Calculated properties

formula & case & method & remark & result \\
\hline
COOH adsorbed on Ir(211) precovered with 1.6 (Cp) per nm² & 1.82 nm² cell & r²SCAN+rVV10//rev-vdW-DF2 & the same calculation in rev-vdW-DF2 missed its lab check on clean surfaces & E_form (ref. H2O(g), CH4(g), H2(g)) 0.59 eV \\
CH2OH on Mo(321) with 3.0 preadsorbed (CH3)3CN per nm² & surface cell area 1.67 nm² & RPBE//rev-vdW-DF2 & the same calculation in rev-vdW-DF2 missed its lab check on clean surfaces; the layer has a lower arrangement that the search missed; the search may have missed a lower arrangement of the layer & E_form (ref. CH4(g), H2O(g), H2(g)) 1.41 eV \\
Zn(C2H5)/Pt(111) adsorption system & - & rev-vdW-DF2 & this method missed its lab check & formation energy E_f with respect to solid zinc and gaseous CH4 and H2 0.16 eV \\
Ni(CH2CHCH2)Cp adsorbed on Ni/Si-terminated NiSi(010) (axes b < a < c) & - & rev-vdW-DF2 & this method missed its lab check & E_f vs. gas-phase Ni(CH2CHCH2)Cp -2.67 eV \\
CHOH on Cp-precovered Rh(211) (1.7 Cp/nm²) & surface cell area 1.78 nm² & r²SCAN+rVV10//rev-vdW-DF2 & the same calculation in rev-vdW-DF2 missed its lab check on clean surfaces; the search may have missed a lower arrangement of the layer; the slab's lower magnetic state isn't used & E_form (ref. CH4(g), H2O(g), H2(g)) 0.75 eV \\
AlH(N(CH3)2) adsorbed on Al-terminated D023-ZrAl3(110) & - & optB88-vdW//rev-vdW-DF2 & the same calculation in rev-vdW-DF2 missed its lab check & energy of formation from Al(s), CH4(g), NH3(g) and H2(g) 0.11 eV \\
Hf(CH3O)(MeCp)2(NH2) adsorbed on Hf/N-terminated HfN(100) & - & rev-vdW-DF2 & this method missed its lab check & formation energy (reference states: Hf(s), CH4(g), H2O(g), NH3(g), H2(g)) 7.23 eV \\
interstitial Fe near the interface of SiO2 on Si(001) (model 2) & 1.5 Å into the Si from interface 1, bonded to 4 O at charge +2, bonded to 6 Si at charge -2, Fermi level at the VBM of Si, against bcc Fe & HISS & one site in one model; includes a wider rearrangement of the stack; the defect moves or rebonds away from this site; a hybrid's energy for a metal is a doubtful reference; not checked against measurements & ΔHf (q = 0) 2.07 eV \\